First-principles data

r2SCAN gives a Zn atom (neighbours O at 1.90, 1.91 and 2.12 Å; H at 1.63 Å; nearest metal Ga at 3.00 Å; 1.63 Å from the defect) at an O vacancy holding two H (charge 0; as two H on metals; the missing O was bonded to 2 Ga and 1 Zn; nearest metals Ga at 1.7 Å, Ga at 1.9 Å, Zn at 2.0 Å, Zn at 3.8 Å and In at 3.9 Å) in amorphous InGaZnO4 (a-InGaZnO4) (remark: not checked against measurements; a learned potential made the glass; with the core hole its sign may differ) an initial-state ΔBE(Zn 1s) vs. the Zn mean in the defect-free film of 0.71 eV and an initial-state Zn 1s core-level binding energy shift relative to the same atom in the defect-free structure of 0.36 eV.